DFT results

rhombohedral HgSnCs2Br6 [R-3], neutral Br interstitial, 30-site supercell
functional: WC
theoretical energy of the lowest unoccupied state relative to the highest occupied state: 0.000 eV

tetragonal GaNiY2 [P4/mmm]
functional: BEEF-vdW
near-Fermi-level density of states (DOS, window half-width ≈ 0.4 eV): 0.660 states/eV per atom

rhombohedral CoPtO2 [R-3m], Se at the Co position, 1 in every 7 substituted
functional: TPSS
near-Fermi-level density of states (DOS, window half-width ≈ 0.4 eV): 0.450 states/eV per atom

trigonal ordered Hf0.8Zr0.2S2 [P-3m1], Sn at the Hf position (site 2 of 2), 1 in every 12 substituted
functional: rVV10
substitution energy: 4.11 eV

tetragonal RbCl2 [I4/mmm], Se at the Cl position (6-fold site), 1 in every 20 substituted
functional: DFT-PBEsol
remark: doubtful: the cell's symmetry or starting geometry may have kept it from a lower structure
substitution energy: 2.51 eV

trigonal Cu6CaSb4 [P3], neutral Ca antisite on the Sb site (9-fold site), 33-site supercell, all Δμ = 0 relative to the elemental phases
functional: hybrid DFT (HSE06)
remark: doubtful: it includes the strain energy of another functional's geometry
E_form: -1.19 eV

orthorhombic ordered Hg0.5Zn0.5Te(100) surface [Pmn21], 8.9 Å thick layer
functional: mBEEF
theoretical band gap Eg: 1.27 eV

tetragonal Sn4Au5Cu [I4]
functional: PET-MAD-S 1.6 (machine-learned potential)
min. optical phonon freq. at Γ (imag. as negative): 36.38 1/cm